Simulation summary

MnIr₂Al₄ [R-3m]
functional: r2SCAN
lowest optical phonon frequency at Γ (imaginary shown as negative): 88.63 cm^-1

Ag₆Cu [R-3]
functional: PBEsol
lowest optical phonon frequency at Γ (imaginary shown as negative): 92.53 cm^-1

HfPt₂ [I4/mmm]
functional: HSE06
lowest optical phonon frequency at Γ (imaginary shown as negative): 89.28 cm^-1

Cr₄PtPd₂Ni₃ [P4mm]
functional: MACE-MPA-0 (machine-learned potential)
remark: not the ground state
lowest optical phonon frequency at Γ (imaginary shown as negative): 54.97 cm^-1

BaSrSe2O8 [P-3m1]
functional: PBEsol
lowest optical phonon frequency at Γ (imaginary shown as negative): -46.63 cm^-1

Ca₂InBi₅ [I4/mmm]
functional: vdW-DF2
lowest optical phonon frequency at Γ (imaginary shown as negative): 28.32 cm^-1

Ir₂CoAl₂ [I4/mmm]
functional: PET-OMat-S (machine-learned potential)
lowest optical phonon frequency at Γ (imaginary shown as negative): 108.2 cm^-1

NbPt2Al5 [I4/mmm]
functional: MACE-MPA-0 (machine-learned potential)
lowest optical phonon frequency at Γ (imaginary shown as negative): 56.23 cm^-1

ZrAu₂Al [P6₃/mmc]
functional: SOGGA
lowest optical phonon frequency at Γ (imaginary shown as negative): 65.55 cm^-1

LaInTeSe [Pm]
functional: PET-MAD-S 1.6 (machine-learned potential)
lowest optical phonon frequency at Γ (imaginary shown as negative): 42.37 cm^-1

Pb₄H₆Cl₁₀Si₄ [P-1], at 1.5 GPa
functional: rVV10
lowest optical phonon frequency at Γ (imaginary shown as negative): 21.80 cm^-1

Ba₂PVN₄ [P4mm]
functional: SevenNet-l3i5 (machine-learned potential)
lowest optical phonon frequency at Γ (imaginary shown as negative): -510.8 cm^-1